Computed values

ZnCu2SiTe3S in Pc
functional: MACE-MPA-0 (machine-learned potential)
remark: without LO-TO splitting
highest optical phonon frequency at Γ: 379 cm^-1

BaOsF6 in R-3
functional: DFT-PBEsol
magnetization M: 0.25 Bohr magnetons per atom

tetragonal MoSrO4, under 16 GPa pressure
functional: DFT-PBEsol
calculated direct gap E_g,dir: 3.694 eV

VSr3N3 in Cmcm, in the unit cell of Sr3NbN3
functional: vdW-DF2
calculated bandgap: 0.93 eV

ZrCoPtAl in F-43m, on the lattice of TiCoPtAl
functional: DFT-PBEsol
D(E) averaged from about 0.2 eV below to about 0.2 eV above E_F: 0.829 states/eV per atom
average Fermi velocity: 3.146 10⁵ m/s
near-E_F spin polarization: -20.23 %
maximum local spin moment: 0.601 μB

antifluorite K2O
functional: DFT-PBEsol
calculated bandgap: 1.88 eV

Hg3ZnSTe3 in Pmm2
functional: DFT-HSE06
remark: doubtful: it includes the strain energy of another functional's geometry
heat of formation: -0.33 eV/atom

CuSiF6 in P-1
functional: PBE0-1/3
calculated bandgap: 7.42 eV